Computed values

a tetragonal BaNi2As2(100) slab (slab thickness = 8.2 Å) was studied in PBEsol, where its average nearest-neighbor distance equals 2.491 Å, its z_max − z_min of the slab's atomic positions equals 6.402 Å and its minimum distance between any two atoms equals 2.259 Å.

a SrRu2As2(100) slab (I4/mmm) (slab thickness = 4.2 Å) was studied in PBEsol, where its average nearest-neighbor distance equals 2.523 Å, its z_max − z_min of the slab's atomic positions equals 2.806 Å and its minimum distance between any two atoms equals 2.355 Å.

a MgYRu(010) slab (Cmcm) (slab thickness = 13.6 Å) was studied in PBEsol, where its average nearest-neighbor distance equals 2.755 Å, its z_max − z_min of the slab's atomic positions equals 12.36 Å and its minimum distance between any two atoms equals 2.502 Å.

Within PBE, a (001) film of In (indium) (around 12 angstroms thick, outermost indium swapped out for silver) is found to have an average nearest-neighbor distance of 3.030 Å, a thickness d from the bottommost to the topmost atom of 8.332 Å and a substituent–host nearest-neighbor distance in the film of 2.941 Å.

Within rev-vdW-DF2, a sheet of CrPSe4 (C2/m) (N = 2 layers) is found to have an average nearest-neighbor distance of 2.290 Å, a thickness d from the bottommost to the topmost atom of 10.19 Å and a mean interlayer d-spacing of 6.346 Å.

a MnP-type nickel monosilicide(001) slab (slab thickness = 11.0 Å) was studied in PBEsol, where its average nearest-neighbor distance equals 2.260 Å, its z_max − z_min of the slab's atomic positions equals 9.578 Å and its minimum distance between any two atoms equals 2.225 Å.

Within LDA, a wurtzite zinc telluride(11-20) slab (slab thickness = 6.4 Å) is found to have an average nearest-neighbor distance of 2.553 Å, a z_max − z_min of the slab's atomic positions of 4.558 Å and a minimum distance between any two atoms of 2.533 Å.

Within PBE, an orthorhombic Ti3Sn(001) slab (slab thickness = 4.7 Å) is found to have an average nearest-neighbor distance of 2.745 Å, a z_max − z_min of the slab's atomic positions of 3.022 Å and a minimum distance between any two atoms of 2.681 Å.

Within r²SCAN, a Heusler LiPd2Ge(110) slab (Fm-3m) (slab thickness = 8.5 Å) is found to have an average nearest-neighbor distance of 2.533 Å, a z_max − z_min of the slab's atomic positions of 7.098 Å and a minimum distance between any two atoms of 2.475 Å.

Within PBEsol, a Heusler LiAg2Sn(110) slab (slab thickness = 6.9 Å) is found to have an average nearest-neighbor distance of 2.747 Å, a z_max − z_min of the slab's atomic positions of 5.030 Å and a minimum distance between any two atoms of 2.674 Å.

Within r²SCAN, a sheet of SnPt2S2Te3Se is found to have an average nearest-neighbor distance of 2.529 Å, a thickness d from the bottommost to the topmost atom of 3.220 Å, an a-axis length of 6.596 Å, a b-axis length of 6.605 Å, a mean separation ⟨d⟩ between selenium and its 3 closest neighbors of 2.597 Å and a mean separation ⟨d⟩ between tellurium and its 3 closest neighbors of 2.756 Å.

Within LDA, a rock-salt strontia(110) slab (Fm-3m) (slab thickness = 9.0 Å) is found to have an average nearest-neighbor distance of 2.428 Å, a z_max − z_min of the slab's atomic positions of 7.007 Å and a minimum distance between any two atoms of 2.383 Å.

Within r²SCAN, an ordered In0.2Ga0.8P(010) slab (Cm) (slab thickness = 7.8 Å) is found to have an average nearest-neighbor distance of 2.350 Å, a z_max − z_min of the slab's atomic positions of 6.550 Å and a minimum distance between any two atoms of 2.314 Å.

The (010) surface of Ru2GeSi (Pmn21) (11.7 Å film) was studied in PBEsol, where its average nearest-neighbor distance equals 2.441 Å, its z_max − z_min of the slab's atomic positions equals 10.80 Å and its minimum distance between any two atoms equals 2.404 Å.

a HfNiSi2(100) slab (Pmn2_1) (slab thickness = 7.7 Å) was studied in PBEsol, where its average nearest-neighbor distance equals 2.408 Å, its z_max − z_min of the slab's atomic positions equals 6.036 Å and its minimum distance between any two atoms equals 2.282 Å.

a Mg5Pb(10-10) slab (P-62m) (slab thickness = 4.8 Å) was studied in PBEsol, where its average nearest-neighbor distance equals 3.118 Å, its z_max − z_min of the slab's atomic positions equals 3.255 Å and its minimum distance between any two atoms equals 3.110 Å.

a Fe2PtPd(110) slab (Pmmm) (slab thickness = 4.3 Å) was studied in PBEsol, where its average nearest-neighbor distance equals 2.505 Å, its z_max − z_min of the slab's atomic positions equals 2.284 Å and its minimum distance between any two atoms equals 2.460 Å.

Within PBEsol, a Ge2SiC(100) slab (Pmn2_1) (slab thickness = 4.6 Å) is found to have an average nearest-neighbor distance of 2.025 Å, a z_max − z_min of the slab's atomic positions of 3.216 Å and a minimum distance between any two atoms of 1.806 Å.

Within LDA, the (11-20) surface of RbLaF4 (R-3m) (4.2 Å film) is found to have an average nearest-neighbor distance of 2.327 Å, a z_max − z_min of the slab's atomic positions of 2.424 Å and a minimum distance between any two atoms of 2.239 Å.

a PdNiSi2(100) slab (P2_1) (slab thickness = 13.5 Å) was studied in PBEsol, where its average nearest-neighbor distance equals 2.358 Å, its z_max − z_min of the slab's atomic positions equals 12.53 Å and its minimum distance between any two atoms equals 2.304 Å.

The (110) surface of anatase-type ZrO2 (I41/amd) (4.3 Å film) was studied in PBE, where its average nearest-neighbor distance equals 1.977 Å, its z_max − z_min of the slab's atomic positions equals 2.943 Å and its minimum distance between any two atoms equals 1.938 Å.

Within PBEsol, a rhombohedral lanthanum cobalt oxide(11-20) slab (slab thickness = 8.1 Å) is found to have an average nearest-neighbor distance of 1.969 Å, a z_max − z_min of the slab's atomic positions of 7.406 Å and a minimum distance between any two atoms of 1.820 Å.

Within PBEsol, an ordered TiGe0.5Si1.5(100) slab (C2) (slab thickness = 8.4 Å) is found to have an average nearest-neighbor distance of 2.536 Å, a z_max − z_min of the slab's atomic positions of 6.460 Å and a minimum distance between any two atoms of 2.492 Å.

The (11-20) surface of TaSiC2 (P63mc) (8.1 Å film) was studied in PBE, where its average nearest-neighbor distance equals 1.921 Å, its z_max − z_min of the slab's atomic positions equals 6.691 Å and its minimum distance between any two atoms equals 1.814 Å.